First-principles data

## m-ZrO$_{2}$, Ta–N defect pair (Ta$_{\mathrm{Zr}}$–N$_{\mathrm{O}}$), charge +1, spin 1/2, on the O site with 3 Zr at a mean 2.09 Å, about C1 symmetry, nucleus: Zr with 6 O at 2.03 to 2.26 Å and 1 N at 2.25 Å, 2.25 Å from the atom with the most spin
DD-PBE0 on HSE06 geometries results
remark: hardly checked against measurements for such a metal; this charge is never the stable one; the isotropic part is numerically unsure by about 3 MHz; the isotropic part lacks core polarization
isotropic ⁹¹Zr hyperfine coupling a: 8.01 MHz

## HfZrO4 in Pc, Sr on Hf's site next to a vacancy of O, polar orthorhombic phase, Hf and Zr in alternate (001) planes, charge -1, spin 1/2, on the O site with 2 Hf and 1 Zr at a mean 2.11 Å, about C1 symmetry, nucleus: Zr with 7 O at 2.04 to 2.27 Å, 3.53 Å from the atom with the most spin
r2SCAN on HSE06 geometries results
remark: the isotropic part is numerically unsure by about 3 MHz; the isotropic part lacks core polarization; in a test radical the isotropic part was over 25% off the all-electron value
isotropic ⁹¹Zr hyperfine coupling a: -13.6 MHz